Calculated properties

Calculations on the point defect Sb_{Te} in Cd1 Hg1 S1 Te1 (No. 160) (substituted fraction x = 1/7) with r²SCAN (remark: doubtful: it includes the strain energy of another functional's geometry) yield a substitutional energy of 1.50 eV.
Calculations on Ge substituting for Al in wurtzite AlN (P63mc) (under +2.4% of biaxial strain in the (0001) plane, 1 in 36) with GGA-PBE (remark: doubtful: it includes the strain energy of another functional's geometry) yield a substitutional energy of 4.68 eV.
Calculations on In substituting for Al in CuAlSe2 (Amm2) (1 in 9) with PBE+rVV10L (remark: doubtful: it includes the strain energy of another functional's geometry) yield a substitutional energy of 0.56 eV.
Calculations on a vanadium-for-tungsten substitution in Ge2 Mo1 Si2 W1 (No. 99) (substituted fraction x = 1/4) with GGA-PBEsol (remark: doubtful: it includes the strain energy of another functional's geometry) yield a substitutional energy of -0.50 eV.